Calculated properties

According to r2SCAN, the (11-20) facet of Ba2H3I [P-3m1, no. 164] (11.1 Å slab) has a calculated minimum vertical band gap of 2.921 eV. At the HSE06 level, the (11-20) facet of SrPtWO6 [P312, no. 149] (5.2 Å slab) (remark: doubtful: a missing or small moment may come from starting with too little spin, or none) shows a calculated minimum vertical band gap of 1.556 eV. According to PBEsol, the (11-20) surface of K2CuCoH6 [P-3m1] (8.3 Å film) has a calculated minimum vertical band gap of 0.688 eV. According to HSE06+D3, a free-standing 2D crystal of CaFAt [P4/nmm, no. 129] (2-layer) has a calculated minimum vertical band gap of 4.289 eV. According to r2SCAN+D4, Ba3Si2As4 [C2/c] has a calculated minimum vertical band gap of 1.156 eV. According to HSE06, TiSiO4 [P2_1/c, no. 14] has a calculated minimum vertical band gap of 3.245 eV. According to r2SCAN+D3(BJ), a sheet of N2SI2 [P21/c] (1 layer) has a calculated minimum vertical band gap of 1.902 eV. According to HSE06, Pb4Cd2Se5Te [P-3m1] has a calculated minimum vertical band gap of 0.897 eV. According to SOGGA, K2MgSnTe4 [I-42m] has a calculated minimum vertical band gap of 0.936 eV. At the LDA level, a sheet of Bi2Sb2Se3Te3 [P2/m] (2 layers) shows a calculated minimum vertical band gap of 0.324 eV. At the LDA level, ZrSnSe4 [Cmc2_1, no. 36] shows a calculated minimum vertical band gap of 0.370 eV. At the PBEsol level, CdI2-type SiS2 shows a calculated minimum vertical band gap of 1.911 eV.